* B20 RuSi, Rh-on-Ru substitution (Rh_Ru), 1 in 16: r2SCAN+D3(BJ) (remark: doubtful: the moment doesn't fit the electron count, so bands are partly filled on this k-mesh) total spin moment ms of the cell 0.589 μ_B, maximum site-projected spin moment 0.118 μ_B
* rhombohedral SrZnC2O6 [#148], P-on-O substitution (P_O), 1 in 24: r2SCAN+D3(BJ)-ATM total spin moment ms of the cell 1 μ_B, maximum site-projected spin moment 0.254 μ_B
* monoclinic RbGeFBr2 [#11], neutral F vacancy (V_F), 40-atom cell: r2SCAN meta-GGA total spin moment ms of the cell 1 μ_B, maximum site-projected spin moment 0.379 μ_B
* Ga2S3 [I41md], Ge substituting for Ga, 1 in 16: r2SCAN+rVV10 total spin moment ms of the cell 1 μ_B, maximum site-projected spin moment 0.206 μ_B
* tetragonal TiS2 [#141], Gd-on-Ti substitution (Gd_Ti), 1 in 8: MS-B86bl (remark: doubtful) total spin moment ms of the cell 6.64 μ_B, maximum site-projected spin moment 6.802 μ_B
* tetragonal SrClBr [#129], neutral interstitial Br (Br_i), 24-atom cell: PBEsol+SOC total spin moment ms of the cell 0.959 μ_B, maximum site-projected spin moment 0.281 μ_B, largest orbital moment magnitude on any atom 0.222 μ_B
* tetragonal RbMgBi [#129], neutral Mg vacancy (V_Mg), 24-atom cell: DD-PBE0 (remark: doubtful) total spin moment ms of the cell 0.500 μ_B, maximum site-projected spin moment 0.066 μ_B
* hexagonal Ca3BPO3 [#194], Ge-on-B substitution (Ge_B), 1 in 6: mBEEF total spin moment ms of the cell 1 μ_B, maximum site-projected spin moment 0.221 μ_B
* rhombohedral InGaSeTe [#160], neutral Ga vacancy (V_Ga) (next to 1 In and 3 Se), 32-atom cell: r2SCAN+D3(BJ) (remark: doubtful) total spin moment ms of the cell 1.02 μ_B, maximum site-projected spin moment 0.080 μ_B
* rock-salt PbSe [Fm-3m], Ta substituting for Pb, 1 in 16: r2SCAN meta-GGA (remark: doubtful: the moment doesn't fit the electron count, so bands are partly filled on this k-mesh) total spin moment ms of the cell 2 μ_B, maximum site-projected spin moment 1.393 μ_B
* magnetite (Fe3O4) [#227], Si-on-O substitution (Si_O), 12.5% Si: HSE06 hybrid DFT total spin moment ms of the cell 18 μ_B, maximum site-projected spin moment 4.076 μ_B
* tetragonal ZnTiN2 [#122], neutral Ti vacancy (V_Ti), 40-atom cell: r2SCAN meta-GGA total spin moment ms of the cell 4 μ_B, maximum site-projected spin moment 0.641 μ_B
* orthorhombic Sc2TiO5 [#36], Mn-on-Sc substitution (Mn_Sc) (site 1 of 2), 1 in 12: LDA+U total spin moment ms of the cell 4 μ_B, maximum site-projected spin moment 3.743 μ_B
* InGaAl4P6 [P3m1], neutral Al vacancy (site 4 of 4), 48-atom cell: BEEF-vdW (remark: doubtful: the moment doesn't fit the electron count, so bands are partly filled on this k-mesh) total spin moment ms of the cell 1.224 μ_B, maximum site-projected spin moment 0.267 μ_B
* rhombohedral CsSrBr3 [#148], neutral Br vacancy (V_Br), 30-atom cell: TASK total spin moment ms of the cell 1.004 μ_B, maximum site-projected spin moment 0.043 μ_B
* monoclinic K2TeSe3 [#14], Sb-on-Se substitution (Sb_Se) (site 3 of 3), 1 in 12: TASK total spin moment ms of the cell 1 μ_B, maximum site-projected spin moment 0.142 μ_B